Formula & Symmetry & Case & Functional & Remark & Result & expt. \\
\hline
Ti3Co2Ni3 & P-62m & - & PET-OMat-S (machine-learned potential) & - & bulk modulus B 164 GPa & - \\
AlAsO4 & Cmmm & - & PBEsol & - & enthalpy of formation -2.1 eV/atom & AlAsO4 (P3121): formation enthalpy -1431.1 kJ/mol, or -2.4721 eV/atom (298.15 K) \\
GaAl2P3 & Imm2 & - & revM06 & - & calculated direct band gap 3.933 eV & - \\
HfSn2O6 & P-31m & uniaxial strain ε = -1.2% along [0001] & r²SCAN & - & strain energy E_s 0.886 meV per atom; uniaxial stress (tension positive) -1.941 GPa & - \\
GaAlS2Se & Cm & - & LDA & - & lowest optical-branch frequency at the BZ center (negative for an imaginary mode) 87.80 cm-1 & - \\
CaLaAgCu & F-43m & - & vdW-DF-C09 & - & average volume per atom 23 A^3/atom & - \\
AgCuIn4 & P4/mmm & - & HISS & - & average volume per atom 22 A^3/atom & - \\
ZnAsS3 & C2/m & under biaxial strain of +1.5% in the (001) plane & PET-MAD-S 1.6+D3(BJ) (machine-learned potential) & - & average volume per atom 21 A^3/atom & - \\
cubic perovskite CsYbCl3 & - & - & HSE06 & - & calculated band gap 3.0 eV & - \\
CuHg2GaSe4 & I-4 & shear strain of +0.75% between the [110] and [001] directions & GAM & without LO-TO splitting & highest Γ-point phonon frequency 206 cm-1 & - \\
Cs4TeHI & I4mm & - & rMGGAC & doubtful & hole effective mass (harmonic mean over directions) 1.897 mₑ & - \\
Na2HgBr2I2 & P1 & - & r²SCAN & - & lowest optical-branch frequency at the BZ center (negative for an imaginary mode) 25.31 cm-1 & - \\
brownmillerite Ba2In2O5 & - & under biaxial strain of +2% in the (001) plane & MACE-MPA-0 (machine-learned potential) & - & strain energy E_s 7.207 meV per atom; average in-plane stress (σ_xx + σ_yy)/2 (tensile > 0) 3.155 GPa & - \\
TiFeIrIn & F-43m & - & PET-OMat-S (machine-learned potential) & without LO-TO splitting & highest Γ-point phonon frequency 211 cm-1 & - \\
MnRuBi4 & P2/m & - & r²SCAN & not the ground state & electronic density of states near the Fermi level (within about 0.2 eV) 0.455 states/eV per atom; spin polarization P close to the Fermi level 12.90 %; maximum spin magnetic moment on a single atom 4.092 Bohr magnetons & - \\
KInS2 & R3m & - & r²SCAN & without LO-TO splitting & highest Γ-point phonon frequency 290 cm-1 & - \\
TiNiGe & Pnma & under biaxial strain of +1.5% in the (001) plane & HISS & - & average volume per atom 14 A^3/atom & - \\
CdSiP2 chalcopyrite & - & uniaxial strain ε = +1.5% along [100] & PBEsol & without LO-TO splitting & highest Γ-point phonon frequency 474 cm-1 & - \\
ordered OsSi0.75Ge0.25 & R3 & - & PET-OMAD-S (machine-learned potential) & - & enthalpy of formation -0.3 eV/atom & - \\
HfAg5 & P4/mmm & - & PBEsol+SOC & - & electronic density of states near the Fermi level (within about 0.2 eV) 0.539 states/eV per atom & - \\
FrLiHgS2 & I-4m2 & shear strain of +2.25% between the [110] and [001] directions & MS-B86bl & - & calculated band gap 1.4 eV & - \\
Cr3Si & Pm-3n & under biaxial strain of -2.4% in the (001) plane & PBEsol & without LO-TO splitting & highest Γ-point phonon frequency 469 cm-1 & - \\
ordered TiS0.5Se1.25Te0.25 & P3m1 & - & HSE06+D3(BJ) & doubtful: it includes the strain energy of another functional's geometry & enthalpy of formation -1.3 eV/atom & - \\
AgSnGaF6 & P312 & -3% biaxial strain in the (11-20) plane, other dimensions held & LDA & - & calculated direct band gap 2.342 eV & - \\